Calculated properties

We ran hybrid DFT (HSE06) on the NaPSe₃(1 1 0) surface [C2/m] (12.0 Å film) and found that its surface energy is 0.09 J/m2.
We ran HISS on the (110) surface of RbCdGeAs2 [P-1] (12.5 Å film) (remark: doubtful: it includes the strain energy of another functional's geometry) and found that its surface energy is 0.28 J/m2.
When the CuAlSTe(0 1 0) surface [Cc] (11.9 Å film) is calculated with DFT (PBEsol), the surface energy is 0.41 J/m2.
We ran MACE-MPA-0 (machine-learned potential) on the WSb₂S(0 1 0) surface [C2/m] (4.8 Å film) and found that its surface energy is 0.57 J/m2.
When the (001) surface of Ti8ZnSb2 [C2/m] (12.7 Å film) is calculated with r2SCAN+rVV10, the surface energy is 1.72 J/m2.
We ran r2SCAN+D3(BJ)-ATM on the (010) surface of BaAgF5 [P-1] (13.5 Å film) (remark: doubtful: it includes the strain energy of another functional's geometry) and found that its surface energy is 0.53 J/m2.
When the Mo₃RuCo₂Si₃(112̄0) surface [P3m1] (7.9 Å film) is calculated with r2SCAN+rVV10 (remark: doubtful: it includes the strain energy of another functional's geometry), the surface energy is 2.53 J/m2.
We ran r2SCAN+rVV10 on the Ge₃SSeTe(0 1 0) surface [Cm] (5.9 Å film) (remark: doubtful: it includes the strain energy of another functional's geometry) and found that its surface energy is 0.47 J/m2.